Simulation summary

According to DFT-r2SCAN, NaY2TaO6 (R3) has a principal EFG component V_zz at the Na site of 0.92 ×10²¹ V/m², a η of the EFG at Na of 0.00, a size of the Na NMR quadrupolar coupling C_Q of 2.32 MHz, a position of the highest-frequency peak in the sodium NQR spectrum of 1.16 MHz, a principal EFG component V_zz at the Ta site of 6.15 ×10²¹ V/m² and a η of the EFG at Ta of 0.00.
According to r²SCAN+rVV10, CaLaSe2 (I41/amd) has an average volume per atom of 27.0 Å³ per atom.
At the r²SCAN + spin-orbit coupling level, CsNa3Pa4O12 (Im-3) shows a valence-band spin splitting of 0.00 meV, a valence-band linear Rashba/Dresselhaus spin-splitting coefficient of 0.00 eV Å, a spin splitting Δ_CB of 0.00 meV and a conduction-band spin-splitting coefficient α of 0.00 eV Å.
According to DFT-r2SCAN, Ga2Pd2Sc (Pmmn, #59) has an ε_1 at 633 nm of -4.7 and an ε_2 at 633 nm of 15.
According to r²SCAN+rVV10, KLaTiS4 (P21/m) has a size of the La NMR quadrupolar coupling C_Q of 48.7 MHz, a position of the highest-frequency peak in the lanthanum NQR spectrum of 10.2 MHz, a principal EFG component V_zz at the Ti site of -3.56 ×10²¹ V/m², a η of the EFG at Ti of 0.30, a size of the Ti NMR quadrupolar coupling C_Q of 21.3 MHz and a position of the highest-frequency peak in the titanium NQR spectrum of 4.51 MHz.
At the DFT-r2SCAN level, Ta3W4 (I4/mmm) shows a CIE 1976 lightness of 78, a CIE 1976 a* coordinate of 1, a color parameter b* of 3 and a CIELAB chroma C* of 3.
At the r²SCAN+rVV10 level, C2H2KN9 (P21/c) shows an elastic stiffness C46 of 0.1 GPa.
According to r²SCAN + spin-orbit coupling, zabuyelite (CLi2O3) has a valence-band spin splitting of 0.00 meV, a valence-band linear Rashba/Dresselhaus spin-splitting coefficient of 0.00 eV Å, a spin splitting Δ_CB of 0.00 meV and a conduction-band spin-splitting coefficient α of 0.00 eV Å.